## ZrCl₄ on GaN(0001) with a 3/4-monolayer H termination on surface Ga (25% of top Ga uncapped), associative (non-dissociative) adsorption at 0.95 nm⁻²
r2SCAN+rVV10 results
remark: the slab has an unscreened polarization field; a bond of the surface opens
d_min(Cl_ads-Ga_surf): 2.42 angstrom
d_min(Zr_ads-H_surf): 2.06 angstrom
largest change in Zr–Cl bond distance upon adsorption: 0.212 angstrom